A substitutional Ga impurity at the Si site in zinc-blende Si0.5Ge0.5 in F-43m, cubic (ordered alloy, ground-state structure in each charge state) was studied in r²SCAN (remark: not checked against measurements), where its relaxation volume for q = -1, EF at the VBM equals 3.0 Å³, its V_rel (q = -1, EF = CBM) equals 5.8 Å³, its dΔE_f/dε for (001) in-plane biaxial strain (positive in tension), q = -1, εF = 0 at the VBM equals -20 meV/% and its strain coefficient of the formation energy for uniaxial stress along [110], tension positive, charge state q = -1, EF = VBM equals -10 meV/%.
antipolar Pbca-ZrO2 with 6.25% of the host cations replaced by zinc and 3.12% of the oxygen sites left vacant to compensate (zero external stress, random alloy modelled by one Zr30Zn2O62 SQS) was studied in r²SCAN (remark: not checked against measurements), where its pseudocubic short-axis length equals 5.051 Å, its intermediate pseudocubic lattice parameter equals 5.124 Å and its longest pseudocubic lattice constant equals 5.230 Å.
A Zn atom (bonded to 4 O; 2.57 Å from the defect) at an O vacancy (charge 0; the missing O was bonded to 1 In, 1 Ga and 2 Zn; nearest metals Zn at 1.5 Å, Ga at 1.7 Å, In at 1.9 Å, Zn at 2.6 Å and Zn at 3.6 Å) in amorphous mixed oxide of indium, gallium and zinc in the atomic proportions 2:1:2 was studied in HSE06 on r²SCAN geometries (remark: such values missed their lab check; a learned potential made the glass), where its ⁶⁷Zn quadrupolar coupling constant C_Q equals 33.9 MHz.
dissociative ionization of gas-phase SbFCl2 by electron impact to give SbCl2⁺ + F + 2e⁻ was studied in PBE0-D3(BJ)//ωB97X-D3(BJ) (remark: not checked against measurements), where its thermochemical threshold at 0 K equals 12.81 eV.